Crystal & Case & Method & Remark & Energy relative to the preferred configuration with 3m site symmetry [eV] & Average bond length around As [Å] & Displacement of the As atom from its ideal lattice site [Å] \\
\hline
γ-InSe (R3m) with As on 6.25% of the Se sites (1.1×10²¹ cm⁻³) & bulk layered crystal, periodic array of neutral dopants, site beside 3 In (in its layer's lower half, along z), at the undoped r2SCAN+rVV10 lattice, a competing form, moved to the site beside 3 In (in its layer's upper half, along z), site symmetry 3m & r2SCAN+rVV10 & not checked against measurements & 0.00 & 2.583 & 0.09 \\